Computed values

Compound & Space group & Method & States at Fermi level with spin-orbit coupling [per eV per atom] \\
\hline
Sr2Ir3PdSb4 & P-4m2 & DFT (r2SCAN) & 0.47 \\